First-principles data

4H-SiC (space group No. 186), Al dopant on a Si site adjacent to a H interstitial defect (Al(Si)–H(i)), in its lowest form at each charge | HSE06 hybrid DFT (remark: the pair may not be bound; not checked against measurements) | lowest principal elastic dipole moment at charge -2 and E_F = E_v (positive sign: defect expands the lattice) 5.6 eV | intermediate principal value of the force dipole tensor (elastic dipole, positive for dilation of the crystal) in the -2 charge state, E_F at the valence band top 6.5 eV | highest principal component of the elastic dipole tensor, P_max (charge state -2, Fermi level at the valence band maximum, positive for expansion of the host) 16.8 eV
elementary step Co(CH2CHCH2)(CO)3* → Co(CO)3* + CH2CHCH2* on CoAl(110) with mixed Al/Co termination | harmonic transition-state theory on RPBE//rev-vdW-DF2 (remark: the program warned about an electronic state) | log10 of the reverse rate coefficient in s⁻¹ per surface site at 300 °C, for unit coverages of the reacting species -13.4 | log10 of the fraction of gas-phase collisions with the surface that lead to reaction at 300 °C -14.1
zinc-blende GaP (space group F-43m), vacancy of P, charge +2, spin 1/2, about C3v symmetry, nucleus: P with 4 Ga at 2.35 to 2.37 Å, 5.77 Å from the atom with the most spin, mean of 6 alike | HSE06 hybrid DFT (remark: this charge is never the stable one) | spin density integrated over the atom's Voronoi cell 0.004 electrons | s-projected spin magnetization within the atom's PAW sphere 0.001 electrons | net p-electron spin within the atom's projector augmented-wave sphere 0.002 electrons
the gas-phase dissociation TiF4(SMe2) → TiF4 + Me2S | PBE0-D3(BJ)//ωB97X-D3(BJ) (remark: not checked against measurements) | energy required to break the bond at T = 0 K 0.54 eV
clean (111) facet of Cu, reaction IMe → C5H7N2* + H* (by C-H scission; IMe = 1,3-dimethylimidazol-2-ylidene), 0.88 nm² cell, gas at 10 Pa | transition-state theory on r²SCAN+rVV10 (remark: this method missed its lab check on sticking probabilities) | Arrhenius activation energy for reaction from the adsorbed state (250 °C) 0.93 eV | base-10 logarithm of the Arrhenius A factor for reaction from the adsorbed precursor state in s⁻¹ at 250 °C 12.3 | common logarithm of the forward reaction rate coefficient (per second, from the adsorbed state) at 250 °C 3.3 | decadic logarithm of the reverse reaction rate constant, k in s⁻¹, at 250 °C 4.8 | log10 of the reaction probability per surface collision at 250 °C 0.0
wurtzite-structure AlN with 33.3% of its cation sites occupied by Gd, (0001) film at -3% biaxial strain, one quasi-random Al32Gd16N48 cell, single domain | DFT-LDA (remark: not checked against measurements) | elastic stiffness C11 241 GPa | elastic stiffness C12 133 GPa | elastic stiffness C13 132 GPa | elastic stiffness C33 286 GPa | elastic stiffness C44 42 GPa
B19 MoIr, (001) top surface, current along [010], single crystal with fully diffuse surfaces | r²SCAN + a Boltzmann size-effect model (remark: not checked against measurements; its bulk resistivity comes from a calculation that missed its lab check; the phonons aren't converged) | film resistivity ρ at t = 5 nm, T = 295 K 16.4 μΩ·cm | film resistivity ρ at t = 10 nm, T = 295 K 14.2 μΩ·cm | film resistivity ρ at t = 20 nm, T = 295 K 12.8 μΩ·cm
cation-terminated In0.5Ga0.5As(001) capped with Al2O3, In atom (bonded to 4 As at 2.61 to 2.63 Å; 9.3 Å into the In0.5Ga0.5As from the interface) in a stack | HSE06 ΔSCF (remark: atoms' shifts narrowly missed their lab check; one small model of the interface; the alloy is an ordered stand-in) | ΔE_B(In 3d) referenced to the average line position inside the In0.5Ga0.5As -0.01 eV
rutile TiO2 with 2 Ti replaced by Y and 2 O by F in a supercell of 8 formula units, lowest arrangement found, stress-free, space group P1, the ideal rutile cell's axes a ≤ b | DFT-LDA (remark: not checked against measurements; the rutile cell is partly reconstructed) | a-axis length 4.773 angstrom | lattice constant b 4.834 angstrom | lattice parameter c 3.015 angstrom | V/f.u. 34.48 Å3 | maximum angular distortion of the unit cell from 90° 7.3 °
amorphous InGaZnO4 (a-InGaZnO4), In atom (neighbours O at 2.04, 2.09, 2.12 and 2.23 Å; nearest metal Ga at 2.95 Å; 2.37 Å from the defect) at an O vacancy (charge +1; the missing O was bonded to 1 In, 1 Ga and 1 Zn; nearest metals Ga at 1.7 Å, Zn at 2.1 Å, In at 2.4 Å, Zn at 3.0 Å and Ga at 3.5 Å) | r2SCAN meta-GGA (remark: a learned potential made the glass; this form is never the stable one in HSE06) | s-projected atomic spin population (PAW sphere) 0.006 electrons | α minus β p-electron population in the atom's PAW sphere 0.007 electrons | local d spin magnetization in the PAW sphere 0.007 electrons
Pca2₁ Hf0.5Zr0.5O2 with Lu on 6.25% and Ta on 6.25% of the cation sites, stress-free, one quasi-random Hf14Zr14Lu2Ta2O64 cell, single domain, axis 1 the long one and 3 along the polarization as counted from fluorite | r²SCAN+rVV10 (remark: not checked against measurements) | elastic stiffness C44 92 GPa | elastic stiffness C55 93 GPa | elastic stiffness C66 132 GPa
NO/Ru(0001) with 1.9 EtCp nm⁻² preadsorbed, 1.59 nm² cell | RPBE//rev-vdW-DF2 (remark: the same calculation in rev-vdW-DF2 missed its lab check on clean surfaces; the clean surface's cell may differ in width) | change in adsorption energy relative to the clean surface (positive = weaker binding) -0.22 eV
N dangling bond (backed by two Si) with added H near the interface of SiO2 on Si3N4, 0.4 Å into the amorphous Si3N4 from interface 1 | HSE06 hybrid DFT (remark: one site in one model; a lower structure may be missing; not checked against measurements) | hydrogen binding energy (positive when bound, relative to the free atom) for a charge-conserving reaction at q = 0 5.02 eV | E_b(H) at E_F = E_V of a-Si3N4 (vs. free H atom, E_b > 0 means bound) 5.02 eV | energy required to remove the H atom to a free atom, with the Fermi level at midgap of amorphous Si3N4 3.57 eV | H binding energy with E_F at the conduction band edge of a-Si3N4 (free-atom reference, positive = bound) 1.35 eV
zinc-blende Si0.5Ge0.5, native Ge interstitial (Ge(i)), an ordered alloy, net spin 1 μB at charge +1 and 0 μB at charge 0, in a metastable form at charge +1 | r2SCAN meta-GGA (remark: one charge is never the lowest (negative U); the same atoms are lower as another defect; one charge would lose its carrier to a band; such energies were too low in their lab check) | vertical photoluminescence energy for electron capture at charge +1 0.38 eV | E_opt (vertical), hole photoionization to the valence band from charge +1 0.40 eV
TiSi (space group Pnma), B trapped at a vacancy of Si | r²SCAN+rVV10 on rescaled r²SCAN geometries (remark: not checked against measurements) | log₁₀ c_v for 50% B trapping at 100 °C (c_v in vacancies per host atom) -52.5 | log₁₀ c_v for 50% B trapping at 400 °C (c_v in vacancies per host atom) -29.4 | log₁₀ c_v for 50% B trapping at 800 °C (c_v in vacancies per host atom) -18.7
trivalent silicon defect bonded to three oxygen atoms near the SiO2/Si(001) interface in model 4, 3.8 Å into the amorphous SiO2 from interface 1, total charge 0, reaction: Si• + H2 → Si-H + H | RPBE (remark: one path at one site in one model; the same calculation in HSE06 missed its lab check) | E_a (forward) 0.51 eV | energy of the transition state relative to the final state 0.08 eV | energy of reaction (final minus initial state) 0.43 eV